Simulation summary

1. Li2SnSe3 (Cc): r²SCAN+rVV10 Pugh's ductility index (B/G) 2.42, longitudinal sound velocity 3.39 km s⁻¹, transverse speed of sound 1.75 km s⁻¹, average sound velocity 1.96 km s⁻¹, θ$_{Debye}$ 199 K, minimum lattice thermal conductivity κ$_{min}$ 0.45 W/(m K)
2. BaSrIrSi (R3m, no. 160): r²SCAN+rVV10 (remark: metallic, and in good metals electrons carry most of the heat) Pugh's ductility index (B/G) 3.63, longitudinal sound velocity 2.71 km s⁻¹, transverse speed of sound 1.22 km s⁻¹, average sound velocity 1.37 km s⁻¹, θ$_{Debye}$ 128 K, minimum lattice thermal conductivity κ$_{min}$ 0.28 W/(m K)
3. MnCo$_{2}$Ga$_{3}$ (P4/mmm, no. 123): r²SCAN (remark: metallic, and in good metals electrons carry most of the heat) Pugh's ductility index (B/G) 2.02, longitudinal sound velocity 5.02 km s⁻¹, transverse speed of sound 2.74 km s⁻¹, average sound velocity 3.06 km s⁻¹, θ$_{Debye}$ 393 K, minimum lattice thermal conductivity κ$_{min}$ 1.1 W/(m K)
4. Ca8MgN4 (I4/m): r²SCAN (remark: metallic, and in good metals electrons carry most of the heat) Pugh's ductility index (B/G) 2.07, longitudinal sound velocity 5.93 km s⁻¹, transverse speed of sound 3.22 km s⁻¹, average sound velocity 3.59 km s⁻¹, θ$_{Debye}$ 380 K, minimum lattice thermal conductivity κ$_{min}$ 0.87 W/(m K)
5. Ga$_{4}$SbAs$_{3}$ (P$\bar{4}$3m, no. 215): r²SCAN+rVV10 Pugh's ductility index (B/G) 1.58, longitudinal sound velocity 4.83 km s⁻¹, transverse speed of sound 2.83 km s⁻¹, average sound velocity 3.14 km s⁻¹, θ$_{Debye}$ 324 K, minimum lattice thermal conductivity κ$_{min}$ 0.70 W/(m K)
6. SrMgRh (Pnma, no. 62): r²SCAN (remark: metallic, and in good metals electrons carry most of the heat) Pugh's ductility index (B/G) 1.96, longitudinal sound velocity 4.12 km s⁻¹, transverse speed of sound 2.27 km s⁻¹, average sound velocity 2.53 km s⁻¹, θ$_{Debye}$ 264 K, minimum lattice thermal conductivity κ$_{min}$ 0.59 W/(m K)
7. Ni$_{4}$Rh$_{4}$Cu (I4/mmm, no. 139): r²SCAN (remark: metallic, and in good metals electrons carry most of the heat) Pugh's ductility index (B/G) 2.23, longitudinal sound velocity 5.71 km s⁻¹, transverse speed of sound 3.02 km s⁻¹, average sound velocity 3.38 km s⁻¹, θ$_{Debye}$ 436 K, minimum lattice thermal conductivity κ$_{min}$ 1.2 W/(m K)
8. Y2Pt2Zn15 (R-3m): r²SCAN (remark: metallic, and in good metals electrons carry most of the heat) Pugh's ductility index (B/G) 2.27, longitudinal sound velocity 4.38 km s⁻¹, transverse speed of sound 2.31 km s⁻¹, average sound velocity 2.58 km s⁻¹, θ$_{Debye}$ 307 K, minimum lattice thermal conductivity κ$_{min}$ 0.80 W/(m K)
9. Ag3TiSe4 (P-43m): r²SCAN+rVV10 (remark: metallic, and in good metals electrons carry most of the heat) Pugh's ductility index (B/G) 4.41, longitudinal sound velocity 2.53 km s⁻¹, transverse speed of sound 1.05 km s⁻¹, average sound velocity 1.19 km s⁻¹, θ$_{Debye}$ 115 K, minimum lattice thermal conductivity κ$_{min}$ 0.27 W/(m K)
10. GdSiO (R$\bar{3}$m, no. 166): r²SCAN Pugh's ductility index (B/G) 1.62, longitudinal sound velocity 5.63 km s⁻¹, transverse speed of sound 3.27 km s⁻¹, average sound velocity 3.63 km s⁻¹, θ$_{Debye}$ 414 K, minimum lattice thermal conductivity κ$_{min}$ 0.99 W/(m K)
11. yttrium(III) sulfide (Y$_{2}$S$_{3}$) (C2/m, no. 12): r²SCAN+rVV10 Pugh's ductility index (B/G) 1.53, longitudinal sound velocity 5.31 km s⁻¹, transverse speed of sound 3.14 km s⁻¹, average sound velocity 3.48 km s⁻¹, θ$_{Debye}$ 352 K, minimum lattice thermal conductivity κ$_{min}$ 0.74 W/(m K)
12. ZnBeSe$_{2}$ (R3m, no. 160): r²SCAN Pugh's ductility index (B/G) 1.81, longitudinal sound velocity 5.05 km s⁻¹, transverse speed of sound 2.85 km s⁻¹, average sound velocity 3.17 km s⁻¹, θ$_{Debye}$ 347 K, minimum lattice thermal conductivity κ$_{min}$ 0.81 W/(m K)
13. Ca5Sb2 (C2/c): r²SCAN+rVV10 (remark: metallic, and in good metals electrons carry most of the heat) Pugh's ductility index (B/G) 1.89, longitudinal sound velocity 4.05 km s⁻¹, transverse speed of sound 2.26 km s⁻¹, average sound velocity 2.51 km s⁻¹, θ$_{Debye}$ 232 K, minimum lattice thermal conductivity κ$_{min}$ 0.46 W/(m K)
14. ZrNiCuGa (F-43m): r²SCAN (remark: metallic, and in good metals electrons carry most of the heat) Pugh's ductility index (B/G) 3.39, longitudinal sound velocity 5.14 km s⁻¹, transverse speed of sound 2.36 km s⁻¹, average sound velocity 2.66 km s⁻¹, θ$_{Debye}$ 327 K, minimum lattice thermal conductivity κ$_{min}$ 0.93 W/(m K)
15. Nb$_{2}$V$_{3}$Fe (P6$_{3}$/mmc, no. 194): r²SCAN (remark: metallic, and in good metals electrons carry most of the heat) Pugh's ductility index (B/G) 2.45, longitudinal sound velocity 6.25 km s⁻¹, transverse speed of sound 3.21 km s⁻¹, average sound velocity 3.60 km s⁻¹, θ$_{Debye}$ 438 K, minimum lattice thermal conductivity κ$_{min}$ 1.2 W/(m K)
16. MgRuIrO$_{6}$ (P$\bar{3}$1c, no. 163): r²SCAN (remark: metallic, and in good metals electrons carry most of the heat) Pugh's ductility index (B/G) 1.84, longitudinal sound velocity 7.12 km s⁻¹, transverse speed of sound 4.00 km s⁻¹, average sound velocity 4.45 km s⁻¹, θ$_{Debye}$ 612 K, minimum lattice thermal conductivity κ$_{min}$ 1.8 W/(m K)